First-principles data

1. InAlN2 (R3m): GW (G0W0@PBE) computed bandgap 1.73 eV [experiment: Al0.5In0.5N (alloy, wurtzite, P63mc): optical gap 2.56 eV (film, sputtered on sapphire, degenerate n-type 10^20-10^21 cm-3, Burstein-Moss shifted)]
2. Li$_{4}$NF (R$\bar{3}$m, #166): HSE computed bandgap 1.94 eV